Simulation summary

crystal & system & method & remark & result \\
\hline
Ge on Ga's site with added H near the interface of Al2O3 on cation-terminated In0.5Ga0.5As(001) & 3.6 Å into the In0.5Ga0.5As from interface 1, the upper cation-terminated (001) face of In0.5Ga0.5As against Al2O3 & HISS & one site in one model; not checked against measurements & binding energy (positive if bound) relative to a free H atom (charge +1 before and after) 0.87 eV; binding energy (positive if bound) relative to a free H atom (charge 0 before and after) 1.92 eV; binding energy (positive if bound) relative to a free H atom (Fermi level at the CBM of In0.5Ga0.5As) 1.36 eV \\
a Se vacancy with added H near the interface of amorphous Al2O3 on monolayer WSe2 & 1.6 Å into the monolayer WSe2 from interface 1 & r2SCAN+rVV10 & one site in one model; includes a wider rearrangement of the stack; not checked against measurements & binding energy (positive if bound) relative to a free H atom (charge -1 before and after) 2.74 eV; binding energy (positive if bound) relative to a free H atom (charge -2 before and after) 2.60 eV; binding energy (positive if bound) relative to a free H atom (Fermi level at the CBM of monolayer WSe2) 2.74 eV \\